zinc-blende BeTe, shear strain of +2.25% between the [110] and [001] directions by DFT (r2SCAN) => calculated E_g^dir 3.797 eV [experiment: unstrained BeTe (zinc blende, F-43m): smallest direct gap = 4.1 eV (300 K, optical reflection)]
Ba2PdGe in R3m by r2SCAN+rVV10 => electronic density of states near the Fermi level (within about 0.2 eV) 0.536 states/eV per atom, average Fermi velocity 3.374 10⁵ m/s